Simulation summary

compound	space group	system	theory	remark	surface energy [J/m²]
(401)-oriented monoclinic Sc$_4$SbI$_5$ surface	C2/m, #12	-	DFT-PBEsol	-	0.22
ZnAlSiN3	P21	(100) surface	DFT-r2SCAN	-	2.11
(010)-oriented orthorhombic KMg$_2$BiSe surface	Cmcm, #63	-	r2SCAN+rVV10	may be polar	0.69
(10$\bar{1}$3)-oriented trigonal Ca$_3$Mg$_2$Cu$_2$Sb$_4$ surface	P$\bar{3}$m1, #164	-	DFT-r2SCAN	-	0.65